Simulation summary

We ran r2SCAN+rVV10 on RaPb2Cl6 (Immm) and found that its crystallographic density D_x is 5.21 g cm⁻³, its energy above the convex hull of competing phases is 41 meV per atom and its E_coh is 3.68 eV/atom.
When YbNiZnSi2 (I-4m2) is calculated with r2SCAN, the crystallographic density D_x is 7.54 g cm⁻³, the energy above the convex hull of competing phases is 30 meV per atom, the E_coh is 4.09 eV/atom and the electronic DOS g(E_F) is 0.57 per eV per atom.
When BaSrB4C4 (P4/m) is calculated with r2SCAN, the crystallographic density D_x is 4.15 g cm⁻³, the energy above the convex hull of competing phases is 36 meV per atom and the E_coh is 6.22 eV/atom.
When PtGeSe (Pmn2_1) is calculated with r2SCAN+rVV10, the crystallographic density D_x is 10.11 g cm⁻³, the energy above the convex hull of competing phases is 43 meV per atom, the E_coh is 4.88 eV/atom and the electronic DOS g(E_F) is 0.05 per eV per atom. Measurements on PtGeSe (orthorhombic, Pca21) find a density of 10.52 g/cm³ (X-ray density).
When AuSnSb (R3m) is calculated with r2SCAN, the crystallographic density D_x is 9.57 g cm⁻³, the E_coh is 3.15 eV/atom and the electronic DOS g(E_F) is 0.383 per eV per atom.
When Ca3TeO6 (R3) is calculated with PBEsol, the crystallographic density D_x is 4.29 g cm⁻³.
We ran r2SCAN on KHgBi (F-43m) and found that its crystallographic density D_x is 7.34 g cm⁻³, its energy above the convex hull of competing phases is 111 meV per atom, its E_coh is 1.47 eV/atom and its electronic DOS g(E_F) is 0.13 per eV per atom.
We ran r2SCAN+rVV10 on half-Heusler LiZnSb and found that its crystallographic density D_x is 5.35 g cm⁻³, its energy above the convex hull of competing phases is -54 meV per atom and its E_coh is 2.47 eV/atom. Experimentally, LiZnSb (GaGeLi type, P63mc) has a density of 5.222 g/cm³.